| formula | theory | result |
|---|---|---|
| iridium atom replacing platinum in a free-standing 1T-PtS2 monolayer | r2SCAN+rVV10 | ground-state charge for electron chemical potential at midgap -1 e |
| substrate-free 1L 2H-WSe2 with one Mg adatom | HSE | ground-state charge for electron chemical potential at midgap 0.00 e; upper end of the range of stable charges 1 e; q_min (stable charge states) 0.00 e |
| adsorbed oxygen atom on freestanding single-layer MoS2 (2H phase) under a biaxial tensile strain of 4% | r2SCAN+rVV10 | ground-state charge for electron chemical potential at midgap 0.00 e |
| substitutional defect W_Si in an unsupported WSi2N4 sheet one monolayer thick | rev-vdW-DF2 | ground-state charge for electron chemical potential at midgap 0.00 e |
| single O atom adsorbed on free-standing puckered SnS monolayer | HSE | ground-state charge for electron chemical potential at midgap 0.00 e; upper end of the range of stable charges 2 e; q_min (stable charge states) -2 e |
| Mo-substitutional Mn in freestanding ML 2H-MoTe2 | dielectric-dependent range-separated hybrid r2SCAN | ground-state charge for electron chemical potential at midgap 0.00 e; upper end of the range of stable charges 1 e; q_min (stable charge states) -1 e |
| B atom at an interstitial site inside a suspended 2H-MoSe2 monolayer | r2SCAN+rVV10 | ground-state charge for electron chemical potential at midgap 0.00 e |
| substitutional defect Cl_Te in an unsupported GaTe sheet one monolayer thick | r2SCAN+rVV10 | ground-state charge for electron chemical potential at midgap 1 e |
| In adatom on freestanding monolayer 1T-HfS2 | rev-vdW-DF2 | ground-state charge for electron chemical potential at midgap 1 e |
| pair of nitrogen atoms replacing neighboring sulfur atoms on opposite faces of a free-standing 2H-phase WS2 monolayer | dielectric-dependent range-separated hybrid r2SCAN | ground-state charge for electron chemical potential at midgap 0.00 e; upper end of the range of stable charges 0.00 e; q_min (stable charge states) -2 e |
| Si on Se's site in free-standing monolayer InSe | dielectric-dependent range-separated hybrid r2SCAN | ground-state charge for electron chemical potential at midgap 0.00 e; upper end of the range of stable charges 2 e; q_min (stable charge states) -1 e |
| an adatom of Br on free-standing monolayer h-BN | HSE | ground-state charge for electron chemical potential at midgap -1 e; upper end of the range of stable charges 0.00 e; q_min (stable charge states) -1 e |
| phosphorus atom replacing selenium in a free-standing 1T-PtSe2 monolayer | rev-vdW-DF2 | ground-state charge for electron chemical potential at midgap 0.00 e |
| free-standing puckered GeS ML with Zn at one Ge site | r2SCAN+rVV10 | ground-state charge for electron chemical potential at midgap 0.00 e |
| O2 on S's site in free-standing monolayer GaS | HSE | ground-state charge for electron chemical potential at midgap 0.00 e; sole thermodynamically stable charge 0.00 e |
| Au adatom on freestanding monolayer 1T-ZrS2 | rev-vdW-DF2 | ground-state charge for electron chemical potential at midgap 1 e |
| substitutional defect Bi_Ga in an unsupported GaSe sheet one monolayer thick | r2SCAN+rVV10 | ground-state charge for electron chemical potential at midgap 0.00 e |
| Ni adatom on freestanding monolayer 1T-SnS2 | rev-vdW-DF2 | ground-state charge for electron chemical potential at midgap 0.00 e |